AgCuF5 [#2]; r2SCAN+U; average Bader volume per Ag atom: 14.4 Å3; average Bader volume per Cu atom: 8.2 Å3; average Bader volume per F atom: 14.4 Å3
Ti6CoZn5 [#71]; r2SCAN; average Bader volume per Ti atom: 11.7 Å3; average Bader volume per Co atom: 18.4 Å3; average Bader volume per Zn atom: 18.3 Å3